compound	symmetry	case	theory	remark	N(E) within ~0.2 eV of E_F [states/eV per atom]
SrSn5	Immm	(010)-oriented surface, 13.9 Å slab	LDA	doubtful	0.630
Ni6Zn2Ge	-	slab cut parallel to the (10-10) plane, thickness: approx. 12 Å, indexing: ordered cell, substitution: Pd for outermost Ni	r²SCAN	-	0.664
RbCuF3	I4/mcm	(100)-oriented surface, 5.9 Å slab	r²SCAN+SOC	-	0.221
La2ZnSi	P21/m	(010) surface, 10.3 Å film	PBEsol	-	0.987